Compound, Space group, Method, Bare Drude plasma energy [eV], Lowest bare plasma energy over all polarisations [eV], Lowest plasmon energy [eV], α_s (opaque sample) [%], Luminous transmittance of a 10 nm thick film [%], Energy width ΔE of the hyperbolic window [eV]
Zr9Ni11, I4/m, r2SCAN, 2.18, 2.12, 15.56, 43, 23, 0.00